First-principles data

formula, symmetry, system, functional, shortest B-Al distance [Å], shortest B-Cu distance [Å], distance of B from the nearest ideal Al site [Å]
tetragonal CuAl2 (copper dialuminide), #140, "B interstitial, most stable site, B next to 5 Al and 2 Cu", r2SCAN, 2.00, 2.34, 1.42